Simulation summary

ωB97M-V/SMD//B3LYP-D4 with no outer waters predicts that aqueous [Ti(CH3O3S)(OH)3(H2O)2] (distorted octahedral, singlet, ligand bound by 1 sulfuryl O; ligand, in any protonation state: methanesulfonate) has a Wiberg bond order from Ti to the ligand's sulfuryl O of 0.37, a smallest Wiberg bond order among the Ti–OH bonds of 0.96, a largest Ti–hydroxide Wiberg bond order of 1.03, a smallest Ti–O(water) Wiberg bond index (WBI) of 0.25 and a largest Ti–water Wiberg bond order of 0.27.
ωB97M-V/SMD//B3LYP-D4 with no outer waters predicts that aqueous-phase [TiO(SO4)(H2O)4] (distorted octahedral, singlet, ligand bound by 1 sulfuryl O; ligand, in any protonation state: sulfate) has a Wiberg bond order from Ti to the ligand's sulfuryl O of 0.61, a WBI for the terminal Ti–oxo bond of 2.01, a smallest Ti–O(water) Wiberg bond index (WBI) of 0.17 and a largest Ti–water Wiberg bond order of 0.38.